We ran transition-state theory on r2SCAN+rVV10 on MoOCl4 adsorbed on a full inhibitor layer of aniline (bound by aniline + OH* → C6H6N* + H2O; 4.5 per nm²) on amorphous Al2O3 surface with an OH density of 7.2 nm⁻² (10 Pa gas pressure, 1.11 nm² cell) (remark: not checked against measurements; one patch of a glass that a learned potential made; the adsorbed precursor is ionized, so this holds only at about one per cell; the slab has a lower form; with estimated vibrations) and found that its log10 of the equilibrium fractional coverage by the intact molecule, ignoring reactions (400 °C) is -7.5.
When amorphous indium gallium oxide (3:1 In:Ga) with one O replaced by Cl (on a host O site, original nearest neighbours Ga (1.81 Å), Ga (1.99 Å) and In (2.10 Å)) is calculated with DFT (r2SCAN) (remark: a learned potential made the glass; not checked against measurements; one site in one model; in a larger cell the conduction band may take its electrons; the ion has left its site, so it's more like an interstitial near a neutral vacancy), the transition level below conduction band (+1/-1) is -0.65 eV.
We ran hybrid DFT (HSE06) on an interstitial nitrogen atom (N_i) in wurtzite zinc(II) oxide (P6_3mc, hexagonal) (charge +2, spin 1/2, about Cs symmetry, nucleus: Zn with 4 O at 1.93 to 2.15 Å, 2.88 Å from the atom with the most spin, mean of 2 alike) (remark: this charge is never the stable one; the isotropic part lacks core polarization) and found that its isotropic ⁶⁷Zn hyperfine coupling a is 6.68 MHz and its axial ⁶⁷Zn hyperfine coupling b (A∥ = a + 2b) is 1.00 MHz.
When the surface reaction SiCl3N(C(CH3)(NCH3))(CH3)(ads) → Me-amd(ads) + SiCl3(ads) on δ-Ni2Si(100) (Ni termination, b < a < c) (Me-amd: N,N'-dimethylacetamidinate) is calculated with harmonic transition-state theory on rev-vdW-DF2 (remark: this method missed its lab check on barriers; a lower, chelated state may have been missed; DFT didn't follow the whole path; further bonds break past the saddle), the log10 of the forward rate constant in s⁻¹ (200 °C) is 8.8, the log10 of the forward rate constant in s⁻¹ (300 °C) is 9.4 and the log10 of the forward rate constant in s⁻¹ (400 °C) is 9.8.
We ran r2SCAN+rVV10 on a single Pt adatom on Ru(0001), with a full layer of H in fcc hollows (including any reaction with the surface) (remark: this method missed its lab check; it reacts with the surface, and a lower structure may well be missing) and found that its binding energy against the free atom (positive if bound) is 4.67 eV.
We ran HISS on an O dangling bond (backed by two Hf) near the interface of amorphous HfO2 on monolayer WS2 (within non-crystalline HfO2, 1.4 Å from interface no. 2) (remark: one site in one model; shallow levels aren't counted) and found that its stable charge with the Fermi level at the VBM of monolayer WS2 is 0.00 e and its stable charge with the Fermi level at the CBM of monolayer WS2 is -1 e.
When the initial uptake of bis(cyclopentadienyl)ruthenium after the inhibitor aniline (100 Pa; a full layer wherever it stays) on uncovered Ru(0001) compared with a SiOCH surrogate, methylated amorphous SiO2 carrying 2.8 Si-bound CH3 and 1.4 OH per nm² (at 10 Pa precursor) is calculated with transition-state theory on rev-vdW-DF2//r2SCAN+rVV10 (no better than guessing on published processes) (remark: this method missed its lab check on sticking probabilities; first steps on ideal surfaces, not a film's selectivity; one patch of a glass that a learned potential made; the slab may have a lower form; this approach missed its lab check on selectivity; uptake on Ru(0001) may be too high; uptake on SiOCH is rough), the log10 of the uptake rate on Ru(0001) over that on SiOCH (150 °C) is 22.5, the log10 of the uptake rate on Ru(0001) over that on SiOCH (250 °C) is 17.4 and the log10 of the uptake rate on Ru(0001) over that on SiOCH (350 °C) is 14.1.
We ran DFT (r2SCAN) on an O atom (neighbours Zn at 1.99 Å (which has 5 O), Zn at 2.00 Å (4 O), Zn at 2.01 Å (4 O), In at 2.15 Å (5 O); 2.54 Å from the defect) at interstitial H (charge -1; as H on metal; nearest metals Zn at 1.6 Å, Zn at 1.8 Å, Zn at 2.3 Å, Zn at 3.1 Å and In at 3.3 Å) in amorphous In-Zn mixed oxide with a molar In-to-Zn ratio of 1:2 (remark: such values missed their lab check; a learned potential made the glass; usually not the lowest form at this charge; includes a lasting rearrangement of the glass) and found that its quadrupole coupling C_Q of ¹⁷O is -2.03 MHz and its field-gradient asymmetry η is 0.85.
When diffusion of the interstitial H along the Σ5 (310)[001] symmetric tilt grain boundary in CsCl-type NiAl is calculated with DFT (r2SCAN) (remark: not checked against measurements), the segregation energy from the same defect in bulk NiAl (negative if bound) is -0.80 eV.
When an O atom (bonded to 2 In, 1 Ga and 1 Zn at 1.91 to 2.35 Å) in a-InGaZnO4 obtained at a quenching rate of 3 K ps⁻¹ (quenched, defect-free, sample ID 8) is calculated with LAK on r2SCAN geometries (remark: such values missed their lab check; a learned potential made the glass), the quadrupole coupling C_Q of ¹⁷O is -2.72 MHz.
When gaseous NiCp (name: (cyclopentadienyl)nickel) is calculated with binary-encounter-Bethe (BEB) theory on Hartree-Fock orbitals with an ωB97M-V threshold (remark: not checked against measurements; Hartree-Fock's electronic state may differ from DFT's), the peak total electron-impact ionization cross section is 14.3 Å² and the electron energy at the peak of the ionization cross section is 81 eV.
We ran HSE06 on r2SCAN geometries on an O atom (bonded to 1 In and 2 Ga; 3.50 Å from the defect) at an O vacancy holding one H (charge +1; as H on metal; the missing O was bonded to 1 In, 2 Ga and 1 Zn; nearest metals Ga at 1.8 Å, Ga at 2.1 Å, In at 2.2 Å, Zn at 2.4 Å and Zn at 3.6 Å) in amorphous In-Ga-Zn oxide (In:Ga:Zn = 1:2:1) (remark: such values missed their lab check; a learned potential made the glass) and found that its quadrupole coupling C_Q of ¹⁷O is 6.79 MHz.